First-principles data

otherwise H-covered Si(001)-2×1, reaction P(SiH3)3(g) → P(SiH3)2* + SiH3* (dissociative adsorption) at the two atoms of one dimer (bare Si and bare Si), 2.36 nm² cell by r²SCAN+rVV10 (remark: this method missed its lab check on barriers) => activation barrier relative to the adsorbed state 0.25 eV, apparent activation energy (TS relative to the separated reactants) -1.15 eV, reverse barrier 1.50 eV
low-cristobalite SiO2(101) surface with 4.9 F per 100 Å², etch step (*O)3SiF + HF(g) → (*O)2SiF2 + *OH (HF breaking the Si-O back bond), 1.63 nm² supercell by rev-vdW-DF2//r²SCAN+rVV10 (remark: r2SCAN+rVV10 missed its lab check on barriers) => activation barrier relative to the adsorbed reactants 1.09 eV, E(TS) − E(separated reactants) 0.90 eV, reverse barrier 0.70 eV, effective barrier (largest energy rise from an earlier to a later state along the pathway) 1.09 eV
Si0.5Ge0.5(100)-(2×1), with one H on each dimer atom, reaction Si-H* + SiH3Me → Si-SiH2Me* + H2 (SiH3Me = methylsilane), 1.22 nm² cell by optB88-vdW//r²SCAN+rVV10 (remark: r2SCAN+rVV10 missed its lab check on barriers; one random arrangement of the alloy; other bonds change too) => activation energy from the adsorbed state 2.08 eV, apparent barrier (transition state vs. separated reactants) 1.74 eV
β-Si3N4(0001) surface with 6.0 NH2/nm² and 6.0 NH/nm², reaction N-Hf(NH2)(NEtMe)2* + NH3 → N-Hf(NH2)2(NEtMe)* + HNEtMe (co-reactant's ligand exchange; following N-H* + Hf(NEtMe)4 → N-Hf(NEtMe)3* + HNEtMe and then N-Hf(NEtMe)3* + NH3 → N-Hf(NH2)(NEtMe)2* + HNEtMe; the grafted Hf is bonded to one NH and one NH2 of the surface), surface cell area 1.50 nm² by rev-vdW-DF2//r²SCAN+rVV10 (remark: r2SCAN+rVV10 missed its lab check on barriers) => activation barrier relative to the adsorbed state 0.82 eV, apparent activation energy (TS relative to the separated reactants) 0.28 eV, reverse barrier from the adsorbed products 0.37 eV, effective energy barrier including the desorption step (largest climb from any state to any later state) 0.88 eV
hydroxylated (0001) surface of α-Al2O3 with a bridging OH density of 15.3 nm⁻², reaction O-H* + GaMe3 → O-GaMe2* + CH4 (first ligand exchange), surface cell area 1.37 nm² by r²SCAN+rVV10 (remark: this method missed its lab check on barriers) => activation barrier relative to the adsorbed state 1.13 eV, apparent activation energy (TS relative to the separated reactants) -0.08 eV, reverse barrier from the adsorbed products 1.26 eV, effective energy barrier including the desorption step (largest climb from any state to any later state) 1.13 eV